Simulation summary

Within r2SCAN meta-GGA, the V_Si–F complex in ZrSi₂ [Cmcm, no. 63] (minimum-energy Si position, F coordination: 2 Zr + 3 Si) is found to have a lowest of the three local vibrational mode energies of F (host atoms fixed) of 22 meV, a F vibrational energy ħω (middle of three modes, frozen host lattice) of 34 meV and a vibrational quantum hν of F in a rigid host (stiffest of three modes) of 36 meV.
Within r2SCAN meta-GGA, fluorine interstitial migration in TaB₂ [P6/mmm, no. 191] (rate-limiting transition state for 3D diffusion, F adjacent to 2 B) (remark: the real crystal is probably full of vacancies, unlike this ideal one) is found to have a lower F vibrational frequency ħω normal to the jump path in a rigid host lattice of 46 meV and an upper local-mode energy ħω_⊥ of fluorine transverse to the path (frozen host) of 83 meV.
F trapped at a vacancy of Ta in Ta5N6 [P63/mcm] (the lowest of the inequivalent Ta sites, F next to 2 Ta and 4 N) was studied in r2SCAN meta-GGA (remark: the real crystal is probably full of vacancies, unlike this ideal one), where its lowest of the three local vibrational mode energies of F (host atoms fixed) equals 40 meV, its F vibrational energy ħω (middle of three modes, frozen host lattice) equals 57 meV and its vibrational quantum hν of F in a rigid host (stiffest of three modes) equals 76 meV.